Computed values

SevenNet-0 (machine-learned potential) gives tetragonal NiAgIn4 (No. 97) a volume of 21.2 Å³ per atom.

PBE gives trigonal ScGaN2 (No. 156) a volume of 13.2 Å³ per atom.